{"compound": "non-crystalline HfAl2O5", "system": "one Kr atom, guest in the most stable position of one cell, its centre 2.09 Å from the nearest atom of the empty glass, nearest guest–host pair Kr–O at 2.62 Å", "method": "PBE0-D3(BJ) on r2SCAN+rVV10 geometries", "remark": "not checked against measurements; a learned potential made the glass; bonds of the glass change", "dissolution energy (referenced to the free gas, negative if favorable) [eV]": 2.58}
{"compound": "In-Zn-O in the amorphous phase (In:Zn at. ratio 2:1)", "system": "O atom (bonded to 4 In; 2.76 Å from the defect) (the lower in coupling of 2 such) at an O vacancy (charge +2; the missing O was bonded to 4 In; nearest metals In at 2.3 Å, In at 2.4 Å, In at 2.5 Å, In at 2.8 Å and Zn at 3.4 Å)", "method": "HSE06 on r2SCAN geometries", "remark": "such values missed their lab check; a learned potential made the glass", "NQCC C_Q for ¹⁷O [MHz]": -2.27}
{"compound": "pristine MgO(100)", "system": "surface Mg atom (bonded to 5 O, and to O of the adsorbate; 0.1 Å above the adsorbate-free surface's top heavy atom) beside intact adsorbed iPrOH, at a coverage of 0.71/nm²", "method": "r2SCAN ΔSCF on r2SCAN+rVV10 geometries", "Mg 2p3/2 relative binding energy (substrate line set to zero) [eV]": 0.54, "initial-state contribution to the Mg 2p3/2 core-level shift relative to the substrate peak [eV]": 0.33, "core-hole screening contribution to the Mg 2p3/2 BE shift relative to the substrate signal [eV]": 0.21}
{"compound": "missing nitrogen atom near the interface of Al0.5Ga0.5N coherently grown on GaN(0001)", "system": "3.6 Å into the GaN from interface 2 (N-face (000-1) GaN against Al0.5Ga0.5N), site bonded to 4 Ga", "method": "HISS", "remark": "one site in one model; the same calculation in HSE06 missed its lab check", "E_t − E_v (+3/+1), GaN [eV]": 0.90, "E_t − E_v (+1/0), GaN [eV]": 3.60, "E_t − E_v (0/-1), GaN [eV]": 3.66}